Simulation summary

[GGA-PBEsol] InAlB₂PAs₃ [No. 8] (remark: doubtful: the cell and its end members may not have kept one structure): ΔE_mix vs. Cm In₂B₂PAs₃ and Cm Al₂B₂PAs₃ = -5.607 meV/atom